Calculations on BaPdZn2Ga (P4/mmm) with r2SCAN yield a n(Ba 5p) per atom summed over filled states of 6.0, a DOS-weighted average of E − EF over occupied Ba 5p states of -14.04 eV, a n(Pd 4d) per atom summed over filled states of 9.4, a DOS-weighted average of E − EF over occupied Pd 4d states of -4.01 eV, a n(Zn 3d) per atom summed over filled states of 10 and a DOS-weighted average of E − EF over occupied Zn 3d states of -7.46 eV.